DFT results

formula  symmetry  functional  result
Ir₅Ru₄Nb₄  I4/m, tetragonal  r2SCAN meta-GGA  volume 15.1 Å3/atom
MgSc₈C₄  C2/m, monoclinic  r2SCAN meta-GGA  saturation magnetic polarisation Js 0.070 T; Fermi-level spin polarization 14 %